Simulation summary

Crystal & Symmetry & Case & Functional & Remark & Local spin population from Voronoi analysis [electrons] \\
\hline
monoclinic ZrO2 & P21/c & Nb on Zr's site next to Sc on Zr's site, charge +1, spin 1/2, about C1 symmetry, nucleus: Zr with 7 O at 2.04 to 2.27 Å, 2.18 Å from the atom with the most spin & r2SCAN on HSE06 geometries & a lower, rearranged state exists & -0.014 \\
diamond cubic Si & Fd-3m & Au on Si's site next to interstitial Cr, charge -1, spin 2, about Cs symmetry, nucleus: Si with 4 Si at 2.32 to 2.42 Å and 1 Cr at 2.51 Å, 2.51 Å from the atom with the most spin & DD-PBE0 on HSE06 geometries & sensitive to the k-mesh & 0.093 \\